With HSE06, we obtain for the (100) surface of MgTiN2 (space group I41/amd) (ending in MgTiN2 over MgTiN2, from the bulk band edges) a valence band maximum below the vacuum level of 4.47 eV.
With HSE06, we obtain for the (10$\bar{1}$4) facet of SrCaSe$_{2}$ (space group R$\bar{3}$m, #166) (outermost layer SrCaSe$_{2}$, subsurface SrCaSe$_{2}$, from the bulk band edges) a valence band maximum below the vacuum level of 5.10 eV.
Calculations on the (001) facet of Sr$_{2}$P$_{2}$O$_{7}$ (space group Pnma, #62) (outermost layer O (out of 3 O), subsurface P, O, 2 O (out of 3 O) and Sr, from the bulk band edges) with HSE06 yield a valence band maximum below the vacuum level of 9.53 eV.
Calculations on the (011) facet of BaP$_{10}$ (space group Cmc2$_{1}$, #36) (outermost layer 2 P, subsurface P, from the bulk band edges) with r2SCAN yield a valence band maximum below the vacuum level of 5.82 eV.
With r2SCAN+rVV10, we obtain for the (10$\bar{1}$0) facet of BaMg$_{2}$Bi$_{2}$ (space group P$\bar{3}$m1, #164) (outermost layer half a plane of Ba, subsurface MgBi, from the bulk band edges) a valence band maximum below the vacuum level of 2.97 eV.
With HSE06, we obtain for the (010) surface of In2Te3 (space group Imm2) (ending in In over Te, from the bulk band edges) a valence band maximum below the vacuum level of 5.45 eV.
Calculations on the (001) facet of C$_{4}$H$_{12}$CaO$_{10}$ (space group P$\bar{1}$, #2) (outermost layer half a plane of O, subsurface 2 H, from the bulk band edges) with HSE06 yield a valence band maximum below the vacuum level of 8.04 eV.
With r2SCAN+rVV10, we obtain for the (111) facet of SnO (space group Cmce, #64) (outermost layer SnO, subsurface O, from the bulk band edges) a valence band maximum below the vacuum level of 5.06 eV. In the lab, SnO (P4/nmm) shows an ionisation energy of 4.65 eV (film, p-type, measured in air, photoelectron spectroscopy in air).
Calculations on the (100) facet of Y$_{3}$Au$_{3}$Sb$_{4}$ (space group I$\bar{4}$3d, #220) (outermost layer half a plane of Y$_{2}$Au$_{2}$, subsurface 2 Sb, from the bulk band edges) with HSE06 yield a valence band maximum below the vacuum level of 4.73 eV.
Calculations on the (010) facet of In$_{3}$AlN$_{4}$ (space group Cm, #8) (outermost layer In$_{3}$AlN$_{4}$, subsurface In$_{3}$AlN$_{4}$, from the bulk band edges) with HSE06 yield a valence band maximum below the vacuum level of 5.76 eV.
With HSE06, we obtain for the (211) facet of anti-bixbyite Ca$_{3}$N$_{2}$ (outermost layer half a plane of Ca$_{2}$N$_{2}$, subsurface CaN, from the bulk band edges) a valence band maximum below the vacuum level of 3.44 eV.
Calculations on the (102) facet of EuBi$_{2}$O$_{4}$I (space group P4/mmm, #123) (outermost layer O, subsurface O and EuBi$_{2}$I, from the bulk band edges) with HSE06 yield a valence band maximum below the vacuum level of 6.15 eV.
With HSE06, we obtain for the (001) facet of BiCuSe$_{2}$ (space group Pnma, #62) (outermost layer Se, subsurface Cu, from the bulk band edges) a valence band maximum below the vacuum level of 5.61 eV.
Calculations on the (110) surface of Ca2PdO4 (space group Pbam) (ending in Ca over O and O, from the bulk band edges) with r2SCAN yield a valence band maximum below the vacuum level of 3.62 eV.
Calculations on the (001) surface of Ba3Mo2O7 (space group I4/mmm) (ending in O over Ba, from the bulk band edges) with HSE06 yield a valence band maximum below the vacuum level of 1.87 eV.
Calculations on the (110) facet of half-Heusler HfPdSn (outermost layer HfPdSn, subsurface HfPdSn, from the bulk band edges) with r2SCAN yield a valence band maximum below the vacuum level of 4.49 eV.
With HSE06, we obtain for the (121) facet of Sr$_{3}$MgGe$_{2}$ (space group Ibam, #72) (outermost layer Sr, subsurface Sr and SrMg, from the bulk band edges) a valence band maximum below the vacuum level of 2.46 eV.
Calculations on the (111) facet of Sc$_{2}$Zr$_{2}$O$_{7}$ (space group C2/m, #12) (outermost layer O, subsurface O and Sc, from the bulk band edges) with r2SCAN yield a valence band maximum below the vacuum level of 6.73 eV.
With r2SCAN, we obtain for the (210) facet of cubic perovskite SrSiO$_{3}$ (outermost layer half a plane of SrO, subsurface SiO$_{2}$, from the bulk band edges) a valence band maximum below the vacuum level of 5.04 eV.
With HSE06, we obtain for the (010) facet of Sr$_{6}$Te$_{3}$SeS$_{2}$ (space group C2/m, #12) (outermost layer Sr$_{2}$TeS, subsurface Sr$_{2}$TeSe, from the bulk band edges) a valence band maximum below the vacuum level of 4.66 eV.
With r2SCAN, we obtain for the (100) facet of Mg$_{3}$HgS$_{4}$ (space group Pmn2$_{1}$, #31) (outermost layer MgHgS$_{2}$, subsurface Mg$_{2}$S$_{2}$, from the bulk band edges) a valence band maximum below the vacuum level of 6.68 eV.
With r2SCAN, we obtain for the (10$\bar{1}$0) facet of alpha-quartz-type BAsO$_{4}$ (outermost layer O, subsurface half a plane of O, B (out of BAs), As (out of BAs), half a plane of O, O and O, from the bulk band edges) a valence band maximum below the vacuum level of 9.77 eV.
With HSE06, we obtain for the (101) facet of scheelite LaNbO$_{4}$ (outermost layer LaO, subsurface O, from the bulk band edges) a valence band maximum below the vacuum level of 6.29 eV.
With HSE06, we obtain for the (10$\bar{1}$7) facet of ilmenite-type ZnSnO$_{3}$ (space group R$\bar{3}$, #148) (outermost layer O, subsurface ZnO and SnO, from the bulk band edges) a valence band maximum below the vacuum level of 8.52 eV.
Calculations on the (110) facet of Y$_{4}$GeO$_{8}$ (space group Pnma, #62) (outermost layer O, subsurface YO, O and 2 O, from the bulk band edges) with HSE06 yield a valence band maximum below the vacuum level of 6.92 eV.
With r2SCAN, we obtain for the (100) facet of cubic perovskite CsHgF$_{3}$ (space group Pm$\bar{3}$m, #221) (outermost layer HgF$_{2}$, subsurface CsF, from the bulk band edges) a valence band maximum below the vacuum level of 6.13 eV.
Calculations on the (10$\bar{1}$1) facet of layered hexagonal MgMoN$_{2}$ (outermost layer Mg, subsurface Mo, from the bulk band edges) with r2SCAN yield a valence band maximum below the vacuum level of 3.23 eV.
With HSE06, we obtain for the (112) facet of Ruddlesden–Popper Ba$_{3}$Sn$_{2}$O$_{7}$ (outermost layer Ba (out of BaO), subsurface O (out of BaO) and 2 O, from the bulk band edges) a valence band maximum below the vacuum level of 5.07 eV.
Calculations on the (0001) facet of hexagonal BaAl$_{2}$O$_{4}$ (space group P6$_{3}$, #173) (outermost layer BaO, subsurface Ba$_{3}$O$_{3}$, from the bulk band edges) with HSE06 yield a valence band maximum below the vacuum level of 5.91 eV.
Calculations on the (100) surface of Cd4Te3Se (space group Pmm2) (ending in Cd2Te2 over Cd2TeSe, from the bulk band edges) with HSE06 yield a valence band maximum below the vacuum level of 5.82 eV.
With r2SCAN, we obtain for the (100) facet of AgB$_{2}$S$_{4}$O$_{16}$ (space group P$\bar{1}$, #2) (outermost layer O, subsurface SO$_{2}$, from the bulk band edges) a valence band maximum below the vacuum level of 8.94 eV.
With HSE06, we obtain for the (100) surface of V2WO6 (space group P42/mnm) (ending in 3 O over V2W, from the bulk band edges) a valence band maximum below the vacuum level of 7.31 eV.